{"formula": "H3Se2", "sg": "P1", "case": "at 2 GPa", "xc": "HSE06+BSE", "ground-state direct-exciton binding energy [eV]": 0.990, "lowest bright exciton energy [eV]": 2.899, "BSE refractive index at 589 nm": 2.548}
{"formula": "zinc blende MnTe", "case": "(111) in-plane biaxial strain of +1.5%, no out-of-plane cell relaxation", "xc": "PBEsol", "element-resolved orbital moment for the most magnetic element [μ_B]": 0.028, "E_strain [meV atom⁻¹]": 2.554, "mean in-plane normal stress in the tension-positive convention [GPa]": 1.133}
{"formula": "trigonal calcium aluminum telluride Ca2Al2Te5", "sg": "P-3m1, #164", "xc": "PET-MAD-S 1.6+D3(BJ) (machine-learned potential)", "remark": "without LO-TO splitting", "highest optical phonon frequency at Γ [cm⁻¹]": 414}
{"formula": "hexagonal CsNiF3", "sg": "P6_3/mmc, #194", "case": "in the ferromagnetic phase", "xc": "HSE06", "calculated bandgap energy [eV]": 6.2}
{"formula": "Ba2Ga2O5", "sg": "Imma", "xc": "MACE-MPA-0 (machine-learned potential)", "frequency of the lowest Γ-point optical mode (negative values denote imaginary frequencies) [cm⁻¹]": -189.1}
{"formula": "monoclinic ordered GaP0.25As0.25Sb0.5", "sg": "Cm, #8", "case": "sheared by +6.75% between the [001] and [010] axes", "xc": "r2SCAN", "remark": "doubtful: the k-mesh, or the interpolation on it, may be too coarse", "density of states N(E) averaged over approximately EF ± 0.2 eV [states/eV per atom]": 0.020}
{"formula": "monoclinic C3 Cd2 Hg1 N6", "sg": "C2/m, #12", "xc": "r2SCAN", "cell parameter a [Å]": 6.223, "lattice parameter b [Å]": 10.78, "lattice parameter c [Å]": 5.292, "density [g/cm3]": 5.548, "average nearest-neighbor distance [Å]": 1.522, "cell angle beta (conventional cell) [°]": 113.0}
{"formula": "orthorhombic ordered Mg0.5Zn0.5SnAs2", "sg": "Fmm2, #42", "xc": "HSE06", "remark": "doubtful: it includes the strain energy of another functional's geometry", "energy relative to the ordered I-4 structure [meV atom⁻¹]": 8.602}
{"formula": "rhombohedral ordered MgZr0.5Ti0.5O3", "sg": "R3, #146", "case": "+1.2% (11-20) biaxial strain", "xc": "HSE06", "calculated bandgap energy [eV]": 5.1}
{"formula": "tetragonal Al2 Co1 Cu1 Pt2 Ti2", "sg": "P-4m2, #115", "xc": "LDA", "remark": "not the ground state", "density of states N(E) averaged over approximately EF ± 0.2 eV [states/eV per atom]": 0.720, "spin polarization near the Fermi level [%]": -17.77, "maximum local spin moment [μ_B]": 1.067}
{"formula": "cubic yttrium gallium hydride YGaH6", "sg": "Fm-3m, #225", "xc": "PBEsol", "me* [mₑ]": 0.30}
{"formula": "hexagonal Cs1 Po1", "sg": "P6_3/mmc, #194", "xc": "r2SCAN", "density [g/cm3]": 5.027, "average nearest-neighbor distance [Å]": 3.642, "cell parameter a [Å]": 6.288, "lattice parameter c [Å]": 6.595, "smallest separation between any cesium atom and another atom [Å]": 3.987}
{"formula": "orthorhombic intermetallic Cu3Ga2Sn", "sg": "Amm2, #38", "xc": "PBEsol", "ΔEf [eV per atom]": 0.0}
{"formula": "rhombohedral zirconium niobium oxide ZrNb3O6", "sg": "R-3, #148", "xc": "MACE-MPA-0 (machine-learned potential)", "remark": "without LO-TO splitting", "highest optical phonon frequency at Γ [cm⁻¹]": 671}
{"formula": "orthorhombic calcium bromide CaBr2", "sg": "Pnma, #62", "xc": "HSEsol+SOC", "Hill-averaged shear modulus GH [GPa]": 6.74, "Hill-averaged Young's modulus [GPa]": 17.02, "ν_VRH": 0.263, "polycrystalline longitudinal sound velocity [km s⁻¹]": 2.506, "polycrystalline transverse sound velocity [km s⁻¹]": 1.422, "Debye temperature from elastic constants [K]": 146.5}
{"formula": "orthorhombic titanium tantalum carbide Ti3TaC3", "sg": "Cmcm, #63", "case": "+0.8% (010) biaxial strain", "xc": "GFN1-xTB (tight binding)", "E_strain [meV atom⁻¹]": 1.991, "mean in-plane normal stress in the tension-positive convention [GPa]": 3.674}
{"formula": "V2Al", "sg": "Fmmm", "xc": "HSEsol", "average volume per atom [Å³/atom]": 13}
{"formula": "hexagonal F1 H1 La2 S2", "sg": "P-6m2, #187", "case": "same cell size and shape as La2Se2HF", "xc": "PBEsol", "bulk modulus B [GPa]": 65}
{"formula": "tetragonal barium lead tantalum sulfide BaPbTa2S6", "sg": "P4/mmm, #123", "xc": "r2SCAN", "ΔEf [eV per atom]": -1.2}
{"formula": "tetragonal ordered RuIn0.2Al0.8", "sg": "P4/mmm, #123", "case": "same cell size and shape as Fe5InAl4", "xc": "BLYP", "density of states N(E) averaged over approximately EF ± 0.2 eV [states/eV per atom]": 0.745}
{"formula": "rhombohedral Cl6 In1 K1 Ti1 Tl1", "sg": "R3, #146", "case": "+1% (11-20) biaxial strain", "xc": "r2SCAN", "calculated bandgap energy [eV]": 0.7}
{"formula": "hexagonal intermetallic Ni3In2Bi", "sg": "P6/mmm, #191", "case": "P6/mmm site ordering, fraction of unlike pairs = 67%", "xc": "MACE-MPA-0 (machine-learned potential)", "average volume per atom [Å³/atom]": 18}
{"formula": "trigonal hafnium carbide Hf6C", "sg": "P-31m, #162", "xc": "WC", "density of states N(E) averaged over approximately EF ± 0.2 eV [states/eV per atom]": 0.713}
{"formula": "monoclinic ordered CdS0.75Se0.25", "sg": "Pm, #6", "xc": "PET-OMat-S (machine-learned potential)", "average volume per atom [Å³/atom]": 27}
{"formula": "tetragonal intermetallic MgZn8", "sg": "I4/mmm, #139", "xc": "HSE06", "calculated bandgap energy [eV]": 0.0}
{"formula": "CdPbHg6Se8", "sg": "Pm", "xc": "revTPSS", "ΔEf [eV per atom]": -0.2}
{"formula": "cubic intermetallic RhNi7", "sg": "Fm-3m, #225", "xc": "PBEsol+DMFT", "max. long-lived d moment (PM state) [μ_B]": 0.433, "maximum instantaneous local moment of a d shell [μ_B]": 1.225, "quasiparticle mass enhancement": 2.134}
{"formula": "tetragonal intermetallic CoPd4Ga5", "sg": "P4/mmm, #123", "xc": "r2SCAN", "density of states N(E) averaged over approximately EF ± 0.2 eV [states/eV per atom]": 0.365, "spin polarization near the Fermi level [%]": -3.00, "maximum local spin moment [μ_B]": 0.977}
{"formula": "tetragonal intermetallic FePt2", "sg": "I4_1/amd, #141", "case": "nonmagnetic calculation", "xc": "r2SCAN", "cell parameter a [Å]": 3.781, "lattice parameter c [Å]": 22.91, "density [g/cm3]": 18.09, "average nearest-neighbor distance [Å]": 2.590}
{"formula": "NbRuSi", "sg": "P-62m", "case": "on the lattice of HfRuSi", "xc": "PBEsol", "density of states N(E) averaged over approximately EF ± 0.2 eV [states/eV per atom]": 0.962}
{"formula": "Ru7Ni", "sg": "Pmmm", "xc": "PBEsol", "density of states N(E) averaged over approximately EF ± 0.2 eV [states/eV per atom]": 1.020}
{"formula": "tetragonal tantalum palladium silicide TaPd5Si", "sg": "P4/mmm, #123", "xc": "r2SCAN", "ΔEf [eV per atom]": -0.5}